First-principles data

HISS run on calcium monoaluminate (CaAl₂O₄) (space group P2₁/m, #11) finished: computed widest gap near the Fermi level = 7.841 eV, computed gap between filled and empty levels = 7.841 eV
r2SCAN meta-GGA run on cesium metazirconate (Cs₂ZrO₃) (space group Cmcm, #63), substitutional scandium on the zirconium site, site fraction 1/6 finished: substitution energy = 3.00 eV
DFT (PBEsol) run on Ba₂Ir₂Al₇In intermetallic (space group P2/m, #10) finished: shear modulus (Hill average) = 34.79 GPa, Young's modulus (Hill average) = 87.47 GPa, highest zone-centre vibration of the computed cell = 469.1 cm⁻¹, energy of mixing from BaIrIn4 and BaIrAl4 in the Pmma structure = 54.07 meV/atom, Poisson's ratio (Hill average) = 0.257, longitudinal speed of sound in a polycrystal = 4.140 km/s
HSE06 hybrid DFT run on cadmium diarsenide (CdAs₂) (space group I4₁22, #98), substitutional bismuth on the cadmium site, site fraction 1/8 finished: computed widest gap near the Fermi level = 0.347 eV, computed gap between filled and empty levels = 0.000 eV; vs experiment: undoped CdAs2 (tetragonal, I4122): band gap 1.0 eV
DFT (PBEsol) run on manganese silicide (Mn₅Si) (space group P4/mmm, #123) finished: bulk modulus = 268 GPa
HSE06 hybrid DFT run on Ag₂GaBO₄ (space group I4̄, #82) finished: energy of formation = -1.42 eV/atom
vdW-DF-C09 run on zirconium(IV) oxide (ZrO₂) (space group P4₂/nmc, #137), substitutional iridium on the zirconium site, site fraction 1/16 finished: net spin moment of the cell = 1 μB, largest spin moment on one atom = 0.643 μB
DFT-LDA run on Tl2HfSe3 (space group P21/m), (010) surface, 4.0 Å film finished: electron affinity = 3.80 eV
PET-OMat-S (machine-learned potential) run on TaTi₃Cu₆Ga₂ intermetallic (space group Cm, #8) finished: volume = 14.3 Å³/atom
r2SCAN+SOC run on La₄AlSn₃ intermetallic (space group Pmm2, #25), substitutional cadmium on the aluminum site, site fraction 1/4 finished: density of states within about 0.4 eV of the Fermi level = 0.813 states/eV per atom
DFT (PBEsol) run on Mo₂RhPt intermetallic (space group P4/mmm, #123), neutral rhodium on the molybdenum site, relative to the pure elements, supercell of 32 atoms finished: defect formation energy = 0.26 eV
DFT-LDA run on TeSe₂ (space group C2/m, #12), 2D sheet, 3-layer finished: electron affinity = 4.47 eV
r2SCAN meta-GGA run on neptunium silicide (NpSi₃) (space group P4/mmm, #123), neutral silicon vacancy (site 2 of 2), cell size N_atoms = 32 (remark: doubtful) finished: net spin moment of the cell = 0.741 μB
PET-OMat-S (machine-learned potential) run on Pd₂Pt₅Au₃Ag intermetallic (space group Cm, #8) finished: shear modulus (Hill average) = 36.80 GPa, Young's modulus (Hill average) = 103.2 GPa, highest zone-centre vibration of the computed cell = 172.2 cm⁻¹, energy of mixing from Pd2Au8Ag and Pd2Pt8Ag in the C2/m structure = 50.14 meV/atom, Poisson's ratio (Hill average) = 0.402, longitudinal speed of sound in a polycrystal = 3.589 km/s
r2SCAN meta-GGA run on LiNbO3-type zinc metagermanate, substitutional rhenium on the germanium site, site fraction 1/8 finished: net spin moment of the cell = 3 μB
DFT (PBEsol) run on MnIn2GeO6 (space group R3), Ga substituting for Mn, 1 in 4 (remark: doubtful: the moment doesn't fit the electron count, so bands are partly filled on this k-mesh) finished: density of states within about 0.4 eV of the Fermi level = 0.040 states/eV per atom, spin polarisation near the Fermi level = -12.25 %, net spin moment of the cell = 14.94 μB, largest spin moment on one atom = 4.144 μB
r2SCAN meta-GGA run on PdPtCuAl (space group Fmmm) finished: mean distance from Pd to its 12 nearest neighbours = 2.702 Å
r2SCAN meta-GGA run on indium gallium phosphide (InGa₅P₆) (space group P4̄m2, #115), neutral gallium on the phosphorus site (site 2 of 3), cell size N_atoms = 24 (remark: doubtful) finished: computed widest gap near the Fermi level = 0.438 eV
BEEF-vdW run on Cu3Au-type NbIr₃ finished: density of states within about 0.4 eV of the Fermi level = 0.451 states/eV per atom
DFT (PBEsol) run on CoPtCu₂ intermetallic (space group I4̄m2, #119), (100) face, 7.4-Å-thick slab finished: net moment = 0.53 μB/atom
r2SCAN meta-GGA run on V₂GaC MAX phase, substitutional niobium on the gallium site, site fraction 1/8 finished: substitution energy = 0.70 eV
HSE06 hybrid DFT run on HfPo (space group P63/mmc), (11-20) surface, 3.7 Å film finished: work function = 3.58 eV
r2SCAN meta-GGA run on Ac₂S₂Te (space group P3̄m1, #164), (112̄0) face, 4.8-Å-thick slab finished: ionization energy = 4.85 eV
r2SCAN meta-GGA run on WCo₅Pt₆ intermetallic (space group Cmmm, #65), (010) face, 17.0-Å-thick slab finished: mean distance to the nearest neighbour = 2.647 Å, distance between the film's outermost nuclei = 15.27 Å, shortest distance between two atoms = 2.621 Å